Calculated properties

1. Cu5AlP (P4/mmm), neutral H interstitial, 28-atom cell: r²SCAN+D3(BJ)-ATM electronic DOS in a window of about ±0.4 eV centered on the Fermi energy 0.262 states/eV per atom
2. CoTi₂ (#227): MS1 electronic DOS in a window of about ±0.4 eV centered on the Fermi energy 1.089 states/eV per atom
3. MnFe14Ga (Cmmm): r²SCAN electronic DOS in a window of about ±0.4 eV centered on the Fermi energy 0.719 states/eV per atom, spin polarisation of the electronic states near the Fermi level -51.89 %, largest on-site spin moment 3.228 μB
4. AlCu₂Ba (#12): r²SCAN (remark: doubtful) electronic DOS in a window of about ±0.4 eV centered on the Fermi energy 0.581 states/eV per atom
5. PtNi4 (I4/m), neutral Pt vacancy, 30-atom cell: SOGGA11 electronic DOS in a window of about ±0.4 eV centered on the Fermi energy 1.633 states/eV per atom, spin polarisation of the electronic states near the Fermi level -51.98 %, total magnetization of the cell 16.83 μB, largest on-site spin moment 0.708 μB
6. LaAu5Ga2Sn (P4/mmm): SCAN+rVV10 electronic DOS in a window of about ±0.4 eV centered on the Fermi energy 0.374 states/eV per atom
7. Ni₂CoFe₅ (#10), far configuration: r²SCAN electronic DOS in a window of about ±0.4 eV centered on the Fermi energy 0.648 states/eV per atom, spin polarisation of the electronic states near the Fermi level -57.89 %, total magnetization of the cell 34.77 μB, largest on-site spin moment 2.942 μB, pair binding energy (negative = bound) -0.008 eV
8. AlTa₃C₂ MAX phase: TM electronic DOS in a window of about ±0.4 eV centered on the Fermi energy 0.187 states/eV per atom
9. trigonal BaSi2 (P-3m1), neutral C interstitial, 27-atom cell: r²SCAN+D4 electronic DOS in a window of about ±0.4 eV centered on the Fermi energy 0.336 states/eV per atom
10. Ca2Pd3AuSi4 (P-4m2), neutral Pd-on-Ca antisite, 30-atom cell: HSE electronic DOS in a window of about ±0.4 eV centered on the Fermi energy 0.355 states/eV per atom
11. IrMo₃Ta₄ (#47), neutral Ta vacancy defect (v(Ta)) (next to 2 Ir and 6 Mo), periodic cell with 32 atoms: GGA-PBEsol electronic DOS in a window of about ±0.4 eV centered on the Fermi energy 0.670 states/eV per atom
12. ZnNi₄U (#216), Hf on the U site (Hf(U)), 1 out of 4: GGA-PBEsol electronic DOS in a window of about ±0.4 eV centered on the Fermi energy 1.056 states/eV per atom
13. BiSc₄Se₃ (#47), neutral H interstitial defect (Hᵢ), periodic cell with 32 atoms: HSE electronic DOS in a window of about ±0.4 eV centered on the Fermi energy 0.454 states/eV per atom
14. Mo₃Ta (#123), neutral Mo vacancy defect (v(Mo)) (site 4 of 4), periodic cell with 32 atoms: r²SCAN+SOC electronic DOS in a window of about ±0.4 eV centered on the Fermi energy 0.594 states/eV per atom
15. PtRhSi (#216), Fe on the Pt site (Fe(Pt)), 1 out of 8: r²SCAN+rVV10 electronic DOS in a window of about ±0.4 eV centered on the Fermi energy 0.337 states/eV per atom, spin polarisation of the electronic states near the Fermi level -17.15 %, total magnetization of the cell 3.362 μB, largest on-site spin moment 3.032 μB
16. La3Pd2CuIn3 (P31m), neutral In vacancy, 27-atom cell: GGA-PBEsol electronic DOS in a window of about ±0.4 eV centered on the Fermi energy 0.610 states/eV per atom
17. Al₃Pt₄Y₂Ge (#115), neutral Pt vacancy defect (v(Pt)) (site 1 of 3), periodic cell with 30 atoms: GGA-PBEsol electronic DOS in a window of about ±0.4 eV centered on the Fermi energy 0.482 states/eV per atom
18. NbRu2Al (Fm-3m), Mg substituting for Al, 1 in 8: HSE12 electronic DOS in a window of about ±0.4 eV centered on the Fermi energy 0.156 states/eV per atom
19. IrIn3 (Cmcm): r²SCAN electronic DOS in a window of about ±0.4 eV centered on the Fermi energy 0.367 states/eV per atom
20. Hf₄SiC₂ (#63): LDA electronic DOS in a window of about ±0.4 eV centered on the Fermi energy 0.419 states/eV per atom
21. L12 Co₃V: optB88-vdW electronic DOS in a window of about ±0.4 eV centered on the Fermi energy 1.011 states/eV per atom
22. Hf₂ScBa₃O₉ (#164), neutral Ba vacancy defect (v(Ba)) (site 1 of 2), periodic cell with 30 atoms: GGA-PBEsol electronic DOS in a window of about ±0.4 eV centered on the Fermi energy 0.810 states/eV per atom
23. Ge₄Si₁₁C (#6): r²SCAN+D3(BJ) electronic DOS in a window of about ±0.4 eV centered on the Fermi energy 0.055 states/eV per atom
24. TiScO (#129), neutral O vacancy defect (v(O)), periodic cell with 24 atoms: r²SCAN electronic DOS in a window of about ±0.4 eV centered on the Fermi energy 0.773 states/eV per atom